DFT results

When amorphous Hf-Y-O (cation ratio Hf:Y = 85:15) is calculated with r²SCAN+rVV10 (remark: a learned potential made the glass; this method failed its lab check; its conductivities tend to be low), the harmonic Allen-Feldman heat conductivity at room temperature is 0.853 W m⁻¹ K⁻¹ and the 300 K thermal diffusivity is 0.337 mm²/s.
When amorphous Zr50Hf25Y25 oxide is calculated with r²SCAN+rVV10 (remark: a learned potential made the glass; this method failed its lab check; its conductivities tend to be low), the harmonic Allen-Feldman heat conductivity at room temperature is 0.931 W m⁻¹ K⁻¹ and the 300 K thermal diffusivity is 0.372 mm²/s.
We ran r²SCAN+rVV10 on amorphous Ge-Te-In (40 at.% Te and 13 at.% In, balance Ge) (remark: a learned potential made the glass; this method failed its lab check; its conductivities tend to be low) and found that its harmonic Allen-Feldman heat conductivity at room temperature is 0.172 W m⁻¹ K⁻¹ and its 300 K thermal diffusivity is 0.126 mm²/s.
We ran r²SCAN+rVV10 on amorphous Si77Zr23 oxide (remark: a learned potential made the glass; this method failed its lab check; its conductivities tend to be low) and found that its harmonic Allen-Feldman heat conductivity at room temperature is 0.768 W m⁻¹ K⁻¹ and its 300 K thermal diffusivity is 0.424 mm²/s.